Computed values

Ba2RuPdZn [Imm2, orthorhombic], at the lattice parameters of Ca2RuPdZn by r2SCAN meta-GGA => average nearest-neighbor distance 2.705 Å, average of the 15 shortest interatomic distances from the Ba site 3.308 Å
Hf3S2Se2Te2 [P3m1], +5.4% shear strain between [1-100] and [0001] by r²SCAN+D3(BJ) => average nearest-neighbor distance 2.651 Å, minimum first-shell distance around Hf 2.529 Å, maximum first-shell bond length around hafnium 2.871 Å
ThCr2Si2-type BaRh2As2, under uniaxial strain of +2% in the [001] direction, other dimensions fixed by r2SCAN meta-GGA => average nearest-neighbor distance 2.655 Å, minimum first-shell distance around As 2.453 Å, maximum first-shell bond length around arsenic 2.453 Å
YPdGa [P-62m], -2.4% biaxial strain in the (0001) plane, other dimensions held by r2SCAN meta-GGA => average nearest-neighbor distance 2.726 Å, minimum first-shell distance around Y 2.874 Å, maximum first-shell bond length around yttrium 3.187 Å
MnCo2Pt8 [C2/m, monoclinic], (100)-plane biaxial strain: -3%, cell clamped out of plane by GGA-PBEsol => average nearest-neighbor distance 2.593 Å, minimum first-shell distance around Mn 2.632 Å, maximum first-shell bond length around manganese 2.705 Å
LaCe2Sn3Bi6 [C2/m], +3% uniaxial strain along [010], other dimensions held by r2SCAN meta-GGA => average nearest-neighbor distance 3.386 Å, minimum first-shell distance around La 3.454 Å, maximum first-shell bond length around lanthanum 3.654 Å
MgZnSSe [R3m, rhombohedral], (10-10)-plane biaxial strain: +2%, cell clamped out of plane by GGA-PBEsol => average nearest-neighbor distance 2.410 Å, minimum first-shell distance around S 2.352 Å, maximum first-shell bond length around sulfur 2.469 Å
Hf4B2GeZn [P-6m2], on the lattice of Hf4C2GeZn by r2SCAN meta-GGA => average nearest-neighbor distance 2.441 Å, average of the 6 shortest interatomic distances from the B site 2.305 Å